According to GGA-PBEsol, BaCaZr2O6 [Cmmm] has a relative energy E_rel vs. the P4/mmm (form 1) polymorph of -22.32 meV atom⁻¹.